Calculated properties

[r2SCAN] VWSiC₃ (space group No. 156): DOS near EF (about ±0.2 eV) = 0.409 states/eV per atom
[SG4] K₂BaIrO₅ (potassium barium iridium oxide) (space group No. 71), +1% biaxial strain in the (001) plane: DOS near EF (about ±0.2 eV) = 0.755 states/eV per atom, elastic strain energy = 1.916 meV/atom, average in-plane stress (tensile positive) = 2.131 GPa
[r2SCAN] Hf8V (space group I4/mmm): DOS near EF (about ±0.2 eV) = 1.562 states/eV per atom
[vdW-DF] InGa₂B₂Bi₅ (space group No. 160), +1.2% biaxial strain in the (0001) plane: DOS near EF (about ±0.2 eV) = 0.185 states/eV per atom
[PBEsol] intermetallic Co₃PtAl₄ (space group No. 47): DOS near EF (about ±0.2 eV) = 0.417 states/eV per atom, G_Hill = 102.6 GPa, VRH Young's modulus = 261.8 GPa, νH = 0.276, longitudinal wave velocity of the polycrystalline aggregate = 6.343 km s⁻¹, isotropic aggregate VS = 3.529 km s⁻¹
[vdW-DF-cx] intermetallic PtZn₃ (space group No. 139): DOS near EF (about ±0.2 eV) = 0.230 states/eV per atom, average Fermi velocity = 9.941 10⁵ m/s, G_Hill = 56.48 GPa, VRH Young's modulus = 151.3 GPa, single-crystal elastic constant C11 = 197.2 GPa, single-crystal elastic constant C12 = 167.3 GPa
[r2SCAN] LaAlO (lanthanum aluminum oxide) (space group No. 129): DOS near EF (about ±0.2 eV) = 0.495 states/eV per atom, single-crystal elastic constant C11 = 91.65 GPa, single-crystal elastic constant C12 = 38.30 GPa, single-crystal elastic constant C13 = 35.92 GPa, single-crystal elastic constant C33 = 123.9 GPa, single-crystal elastic constant C44 = -11.47 GPa
[r2SCAN] intermetallic Pt₂Cu₃Al₅ (space group No. 123): DOS near EF (about ±0.2 eV) = 0.247 states/eV per atom
[r2SCAN+D3(BJ)] WVS4 (space group Cmm2): DOS near EF (about ±0.2 eV) = 0.427 states/eV per atom
[r2SCAN+D3(BJ)+SOC] Hf₅NbC₃ (hafnium niobium carbide) (space group No. 157): DOS near EF (about ±0.2 eV) = 0.726 states/eV per atom
[HSE03] intermetallic ZrTiV₃Ir (space group No. 160): DOS near EF (about ±0.2 eV) = 0.347 states/eV per atom
[PBEsol] MgHg₂S₃ (magnesium mercury sulfide) (space group No. 164), on the lattice of MgHg2Se3 (remark: doubtful: the average over energy may be far from the value at the Fermi level itself, and can even change the other way): DOS near EF (about ±0.2 eV) = 0.415 states/eV per atom
[MVS] Mn₂Co₄SiGe (space group No. 123), +2% biaxial strain in the (001) plane: DOS near EF (about ±0.2 eV) = 0.501 states/eV per atom, degree of spin polarisation around EF = -3.00 %, maximum spin magnetic moment on a single atom = 3.344 Bohr magnetons
[PBEsol] intermetallic Hf₂VW₃ (space group No. 123): DOS near EF (about ±0.2 eV) = 1.292 states/eV per atom, G_Hill = 50.06 GPa, VRH Young's modulus = 138.7 GPa, single-crystal elastic constant C11 = 274.3 GPa, single-crystal elastic constant C12 = 173.1 GPa, single-crystal elastic constant C13 = 161.7 GPa
[r2SCAN] Ba₂CuO₂Cl₂ (space group No. 139), on the lattice of Sr2CuO2Cl2: DOS near EF (about ±0.2 eV) = 0.114 states/eV per atom
[r2SCAN+rVV10+SOC] La2Au6Tl (space group P-3m1): DOS near EF (about ±0.2 eV) = 0.431 states/eV per atom
[PBEsol] intermetallic Ru₂PtPdNi₄ (space group No. 25), +2% biaxial strain in the (010) plane, other dimensions held: DOS near EF (about ±0.2 eV) = 1.829 states/eV per atom, elastic strain energy = 15.88 meV/atom, average in-plane stress (tensile positive) = 9.952 GPa
[MVS] Zr₆GaP₂ (zirconium gallium phosphide) (space group No. 189), +1.5% biaxial strain in the (0001) plane: DOS near EF (about ±0.2 eV) = 0.274 states/eV per atom
[r2SCAN] NbCo₂B₄ (niobium cobalt boride) (space group No. 71): DOS near EF (about ±0.2 eV) = 0.258 states/eV per atom, G_Hill = 210.1 GPa, VRH Young's modulus = 512.3 GPa, νH = 0.219, longitudinal wave velocity of the polycrystalline aggregate = 9.012 km s⁻¹, isotropic aggregate VS = 5.406 km s⁻¹
[PBEsol] Ti2Fe3Al (space group P4/mmm), +3% uniaxial strain along [001], other dimensions held: DOS near EF (about ±0.2 eV) = 0.992 states/eV per atom, elastic strain energy = 10.88 meV/atom, uniaxial stress (tension positive) = 9.983 GPa
[PBEsol] intermetallic Ta₂CoCu (space group No. 139): DOS near EF (about ±0.2 eV) = 0.861 states/eV per atom, G_Hill = 57.72 GPa, VRH Young's modulus = 158.8 GPa, single-crystal elastic constant C11 = 243.4 GPa, single-crystal elastic constant C12 = 221.9 GPa, single-crystal elastic constant C13 = 171.8 GPa
[HISS] intermetallic MnCo₃Ni₂ (space group No. 38): DOS near EF (about ±0.2 eV) = 0.255 states/eV per atom, degree of spin polarisation around EF = -32.80 %, maximum spin magnetic moment on a single atom = 3.771 Bohr magnetons
[r2SCAN] Ta3W3Mo2 (space group Immm), +2.4% uniaxial strain along [001]: DOS near EF (about ±0.2 eV) = 0.487 states/eV per atom, elastic strain energy = 8.506 meV/atom, uniaxial stress (tension positive) = 6.580 GPa
[PBEsol] intermetallic CrCo₅Cu₂ (space group No. 139) (remark: doubtful): DOS near EF (about ±0.2 eV) = 1.277 states/eV per atom, degree of spin polarisation around EF = -49.79 %, G_Hill = 104.7 GPa, VRH Young's modulus = 269.1 GPa, single-crystal elastic constant C11 = 303.1 GPa, single-crystal elastic constant C12 = 171.5 GPa